* amorphous oxide of In and Ga in the atomic ratio 2:1, 24 Ga atoms, no defects, quench #6: r2SCAN (remark: not checked against measurements; a learned potential made the glass) initial-state ΔBE(Ga 1s), avg. of the 11 atoms bonded to 4 O vs. avg. of all Ga -0.06 eV, initial-state ΔBE(Ga 1s), avg. of the 12 atoms bonded to 5 O vs. avg. of all Ga 0.07 eV